Formula & Case & Theory & Remark & Average bond length for the stretching mode [Å] \\
\hline
bare ruthenium (0001) substrate & band of the B-Cl stretch of Cl bonded to B and Ru (mixed with the Ru-B stretch of B bonded to two Cl and three Ru; one mode per cell) at the reacting site after the step BCl3 → BCl2* + Cl*, 1.0 nm² cell & GGA-PBEsol & the product may have lower forms & 1.876 \\